Computed values

Task: estimate the DFT-r2SCAN result for SrMg$_{11}$Rh [C2/m].
Answer: electronic density of states at the Fermi level N(E$_{F}$) 0.53 per eV per atom

Task: estimate the r2SCAN+U+rVV10 result for Sr$_{3}$LaBi$_{4}$Cu$_{2}$O$_{12}$ [P1].
Answer: electronic density of states at the Fermi level N(E$_{F}$) 0.098 per eV per atom

Task: estimate the DFT-r2SCAN result for TmTl$_{3}$ [Pm-3m].
Answer: electronic density of states at the Fermi level N(E$_{F}$) 0.47 per eV per atom

Q: What does DFT-r2SCAN give for Ba$_{2}$PtAg$_{2}$ [C2/m]?
A: The electronic density of states at the Fermi level N(E$_{F}$) is 0.44 per eV per atom.

Q: What does DFT-r2SCAN give for RhPd2Sb4 [C2/m]?
A: The electronic density of states at the Fermi level N(E$_{F}$) is 0.37 per eV per atom.

Task: estimate the r2SCAN+rVV10 result for MnScSn$_{2}$Te$_{5}$ [Cmc2$_{1}$].
Answer: electronic density of states at the Fermi level N(E$_{F}$) 0.30 per eV per atom

Q: What does DFT-r2SCAN give for Nb$_{6}$RhGa [Pm-3]?
A: The electronic density of states at the Fermi level N(E$_{F}$) is 1.08 per eV per atom.

Q: What does DFT-r2SCAN give for Cr$_{3}$IrB$_{3}$ [Cmcm]?
A: The electronic density of states at the Fermi level N(E$_{F}$) is 0.35 per eV per atom.